First-principles data

Formula, Case, Theory, Remark, Classical capture barrier from the configuration-coordinate curves (hole capture at charge +2) [eV], Marcus capture barrier (hole capture at charge +2) [eV]
zinc-blende gallium(III) arsenide, "vacancy-N pair (V_As–N_As), net magnetization 0 μB (q = +3), 1 μB (q = +2)", r²SCAN, "one charge is never the lowest (negative U); one charge would lose its carrier to a band; such barriers missed their lab check, and real ones can be far lower", 0.10, 0.10